Simulation summary

| formula | symmetry | case | theory | remark | result |
|---|---|---|---|---|---|
| cubic sodium gold telluride NaAuTe | F-43m, no. 216 | - | PBEsol | - | formation energy -0.44 eV atom⁻¹ |
| BiGaF6 | R-3 | - | PBEsol | - | Debye temperature derived from elastic moduli 246.7 K |
| monoclinic sodium lead selenide Na2Pb2Se3 | C2/m, no. 12 | - | PET-OMat-S (machine-learned potential) | - | Voigt–Reuss–Hill shear modulus 9.75 GPa; isotropic Young's modulus in the Voigt–Reuss–Hill (VRH) scheme 25.40 GPa; ν_H 0.302; polycrystalline P-wave velocity 2.646 km s⁻¹; shear sound speed (polycrystalline) 1.408 km s⁻¹; Debye temperature derived from elastic moduli 145.1 K |
| rhombohedral Ca2Zn3Se4Te | R3m, no. 160 | - | r2SCAN | - | volume 28.3 Å^3/atom |
| GeTe2 | I4/mmm | - | r2SCAN+rVV10 | - | volume 29.6 Å^3/atom |
| AuCuAl2O4 | P-6m2 | - | PBEsol | without LO-TO splitting | highest-frequency Γ mode without LO–TO splitting 804 cm⁻¹ |
| GaAlTe2Se | Cc | - | PET-MAD-S 1.6+D3(BJ) (machine-learned potential) | - | formation energy -0.59 eV atom⁻¹ |
| tetragonal zirconium niobium arsenide ZrNbAs | I4/mmm, no. 139 | -0.8% equibiaxial strain in (001) | HSE06 | without LO-TO splitting | highest-frequency Γ mode without LO–TO splitting 295 cm⁻¹ |
| orthorhombic ordered Ta0.5Nb1.5Au3 | Amm2, no. 38 | - | r2SCAN+SOC | doubtful: it includes the strain energy of another functional's geometry | ΔH_mix relative to Nb2Au3 (I4/mmm) and Ta2Au3 (I4/mmm) -1.023 meV atom⁻¹ |
| rock-salt VC | Fm-3m | - | PBEsol+DMFT | - | largest long-lived d-shell local moment in the paramagnetic state 0.108 μ_B; largest instantaneous d-electron local moment 1.719 μ_B; mass enhancement m*/m 1.172 |
| orthorhombic Ir-Pt-Al compound IrPtAl2 | Pmmm, no. 47 | - | r2SCAN+SOC | - | average DOS within approximately ±0.2 eV of the Fermi level 0.246 states/eV per atom; average electron speed at the Fermi level 8.449 10⁵ m/s |
| B3 beryllium selenide | - | - | LDA | - | static ε_r 7.6 |